DFT results

A platinum substitutional on gallium in zinc-blende AsGa (space group F-43m) (charge +1, spin 1, about Cs symmetry, nucleus: As with 4 Ga at 2.45 to 2.46 Å, 6.2 Å from the atom with the most spin, mean of 2 alike, the higher in isotropic coupling's size of 2 such) was studied in HSE06 (remark: the ground state is unsure; sensitive to the k-mesh; the isotropic part lacks core polarization; in a test radical the isotropic part was over 25% off the all-electron value), where its smallest-magnitude principal value of the ⁷⁵As hyperfine tensor equals 17.3 MHz, its ⁷⁵As A-tensor principal value (second largest in magnitude) equals 17.8 MHz and its principal HFCC A(⁷⁵As), greatest in magnitude equals 31.9 MHz.